Calculated properties

- URb2O4 (I4/mmm): DD-r2SCANH with spin-orbit coupling calculated E_gap 4.38 eV
- CdSiP2(110) surface (I-42d): the study of adsorption in HSE06+D4 (starting from r2SCAN+rVV10's structures) O adsorption energy (HSE06+D4) 0.26 eV, S adsorption energy (HSE06+D4) -0.34 eV, HSE06-D4 adsorption energy of O relative to that of S 0.597 eV
- Zr2InN (P63/mmc), (10-10) surface: RPBE DFT-RPBE adsorption energy E_ads of O -1.813 eV
- Ruddlesden-Popper SnBa2O4 (I4/mmm): r2SCAN formation energy from the elements -2.61 eV per atom
- Sr2Sn (Pnma): r2SCAN bulk modulus B_0 27 GPa
- Ca2BiO6As (Cmc21): DD-r2SCANH with spin-orbit coupling difference between the lowest direct and fundamental band gaps (E_dir − E_g) in DD-r2SCANH 0.01 eV
- MgPd3 (Imm2): r2SCAN formation energy from the elements -0.42 eV per atom
- KTaOCl4 (C2): HSE06+D3 calculated E_gap 4.26 eV
- AgSc2Si2 (P4/mbm), neutral vacancy on the scandium sublattice (VSc), Sc-rich: r2SCAN defect formation enthalpy ΔH_f 3.65 eV
- GaSb24As7S48 (Cm): r2SCAN+rVV10 calculated density 4.31 g cm⁻³, energy relative to competing phases 23 meV/atom, E_coh per atom 3.27 eV per atom
- ZnBeGe2Sb4 (I-42m): HSE06 calculated density 5.47 g cm⁻³, energy relative to competing phases 29 meV/atom
- BiInS (C2/m), neutral S vacancy: r2SCAN+rVV10 vacancy-induced change in total magnetic moment 0.00 μ_B
- SnGa2Ta5(111) surface (Fmmm): the study of adsorption in HSE06+D4 (starting from r2SCAN's structures) ΔE_ads(OH) at the HSE06-D4 level -2.004 eV
- ZrGeTe4 (Cmc21): HSE06 calculated min. direct gap 0.77 eV
- Ca3N2 (C2/m): r2SCAN+rVV10 calculated density 2.91 g cm⁻³, energy relative to competing phases 30 meV/atom, E_coh per atom 4.22 eV per atom; vs experiment: Ca3N2 (Ia-3): density = 2.63 g/cm³ (given as specific gravity)
- half-Heusler SnPtTi (F-43m): r2SCAN formation energy from the elements -0.94 eV per atom